First-principles data

Within r2SCAN, CuMnTi (P4/nmm, tetragonal) is found to have a D(E) averaged from about 0.2 eV below to about 0.2 eV above EF of 0.716 states/eV per atom. Ba2Ga4Hg3Pd (P-4m2, tetragonal) was studied in HSE06, where its ΔHf equals -0.48 eV per atom. Hf4RuRh (P4/mmm) was studied in PET-OMat-S (machine-learned potential), where its C44 equals 63.74 GPa, its νH equals 0.318, its longitudinal wave speed cL in a polycrystal equals 4.142 km s⁻¹, its vt (polycrystal) equals 2.140 km s⁻¹ and its θD from the mean sound velocity equals 268.8 K. Al8CoNi4Rh (P2/m, monoclinic) was studied in PBEsol, where its ΔHf equals -0.69 eV per atom.